Simulation summary

## CH* → C* + H* on C-precovered Rh(111) (4.0 C atoms/nm²), 1.01 nm² of surface per periodic cell
r2SCAN+rVV10//rev-vdW-DF2 results
remark: the same calculation in rev-vdW-DF2 missed its lab check on clean surfaces' barriers; the slab's lower magnetic state isn't used
activation barrier from the adsorbed reactant: 1.29 eV
reverse activation barrier from the separately adsorbed products: 0.62 eV
energy of the transition state less that on the clean surface, both relative to the gas: 0.65 eV